First-principles data

Within optB88-vdW//rev-vdW-DF2, the reaction CH3CH2I* → CH3CHI* + H* on Mo(110) precovered with 10.7 O per nm² (1.12 nm² cell) (remark: the same calculation in rev-vdW-DF2 missed its lab check on clean surfaces' barriers; the layer rearranges into a higher form than its reference, and a lower one may exist; an adsorbed state may be short-lived; the layer rearranges into a lower form than its reference; the layer has a lower arrangement that the search missed; further bonds break past the saddle) is found to have a reverse barrier height, Eb,rev, from products at infinite separation on the surface of 0.81 eV.